Computed values

Q: What does PET-OMAD-S (machine-learned potential) give for the Zr-Ga-Cd compound ZrGaCd₂ (space group I4/mmm)?
A: The C44 is 22.84 GPa and the νH is 0.405.